Task: estimate the r²SCAN result for orthorhombic LiLa4NiO8 (Cmmm).
Answer: volume 13 Å³/atom

Q: What does vdW-DF-cx give for orthorhombic NbTe5 (Cmcm)?
A: The volume is 30 Å³/atom.

Q: What does r²SCAN give for triclinic CuAu2AsO4 (P1)?
A: The density is 8.44 g/cm³, the energy above competing phases is 230 meV/atom and the cohesive energy is 3.64 eV/atom.

Q: What does r²SCAN give for orthorhombic Zr4CuO2 (Cmcm) (face: (0 1 0))?
A: The surface energy of the lowest termination of (010) is 1.58 J/m² and the work function of the lowest termination of (010) is 3.39 eV.

In the lab, Co2Si (α (orthorhombic), Pnma) shows a density of 7.42 g/cm³.
Q: What does r²SCAN give for Co2Si (Amm2)?
A: The density is 7.55 g/cm³, the energy above competing phases is 72 meV/atom, the cohesive energy is 4.96 eV/atom and the states at Fermi level is 0.64 per eV per atom.

Task: estimate the PET-MAD, on structures that it relaxed and DFT didn't result for an orthorhombic Mn2Co3Al(010) slab (Cmmm) (remark: on the MnCo side of (010), next to Co and Mn).
Answer: barrier to splitting adsorbed N2 by a learned potential, which relaxed the structures 0.55 eV and energy of N2's fragments side by side by a learned potential, which relaxed the structures -2.41 eV

Task: estimate the an estimate of Ce³⁺'s light (r2SCAN+U ΔSCF and a learned potential's force constants, scaled to measurement) result for orthorhombic lutetium oxide (Lu2O3) (Pnma) (remark: in a strongly distorted host).
Answer: estimated energy of Ce³⁺'s 5d-4f emission 2.12 eV

Task: estimate the r²SCAN result for the (111) surface of Be8Cd7ZnSn16P32 (P-4) (remark: may be polar).
Answer: surface energy 0.9 J/m2

Q: What does r²SCAN give for Mn2Ni5Si (Pbam)?
A: The bulk modulus is 190 GPa.

Task: estimate the r²SCAN result for hexagonal CaAgP (P-62m).
Answer: net moment 0.0 μB/atom

Task: estimate the r2SCAN+rVV10 result for orthorhombic SrEu2Zn (Cmcm).
Answer: largest atomic moment 7.03 μB, magnetisation 1.28 T, size of the spin polarisation at Fermi level 66 % and lead of parallel spins over the best other order 23 meV per magnetic atom

Task: estimate the an optimally tuned hybrid (PBE-based) result for tetragonal NbO(AsO4) (P4/n).
Answer: tuned share of exact exchange at short range 22.4 % and spread of the Wannier function that it's tuned on 1.11 Å²

Task: estimate the r²SCAN result for orthorhombic ordered Hf0.125Zr0.875 (Immm).
Answer: energy of formation 0.0 eV/atom

Q: What does r²SCAN give for a neutral In vacancy (V_{In}) in orthorhombic RbAg2In3 (Cmcm)?
A: The change of the net moment by a vacancy is 0.00 μB.

Task: estimate the the study of adsorption in HSE06+D4 (starting from r2SCAN's structures) result for the (100) surface of MgCdGe2P4 (I-4).
Answer: adsorption energy of O by HSE06+D4 -0.29 eV, adsorption energy of S by HSE06+D4 -1.39 eV and adsorption energy of O less that of S by HSE06+D4 1.10 eV

Q: What does r2SCAN+rVV10 give for a monoclinic SbS(010) slab (P2_1/c)?
A: The surface energy is 0.2 J/m2.

Q: What does r2SCAN+rVV10 give for triclinic MgTaO4 (P-1)?
A: The density is 6.34 g/cm³, the energy above competing phases is 135 meV/atom and the cohesive energy is 6.34 eV/atom.

Task: estimate the r2SCANh result for tetragonal Mg16ZrSn15P32 (I-4).
Answer: calculated band gap 2.1 eV

Q: What does r2SCAN+U give for YbCrO3 (Pnma)?
A: The calculated band gap is 0.2 eV.

Q: What does the study of doping limits (r2SCAN, against HSE06's band edges) give for monoclinic Cu2Hg3S4 (C2/c)?
A: The n-type doping limit below the conduction-band bottom is 0.13 eV, the p-type doping limit above the valence-band top is 0.06 eV and the lower doping limit is 0.06 eV.

Task: estimate the r²SCAN result for trigonal LiMgPt2Al2 (P-3m1).
Answer: density 9.07 g/cm³, energy above competing phases -17 meV/atom, cohesive energy 4.57 eV/atom and states at Fermi level 0.17 per eV per atom

Q: What does r2SCAN+D4 give for the (10-11) surface of Sb4TeS2 (R-3m)?
A: The surface energy is 0.4 J/m2.

Task: estimate the r2SCAN+rVV10, with faces that a learned potential relaxed and DFT didn't result for rhombohedral CdIn4Sb4S (R3m).
Answer: formation energy of a 5 nm particle, from slabs that a learned potential relaxed and DFT didn't -0.131 eV per atom

Q: What does r²SCAN give for cubic ordered LiMg0.5Zn0.5 (F-43m)?
A: The shear modulus is 19 GPa and the Young's modulus is 48 GPa.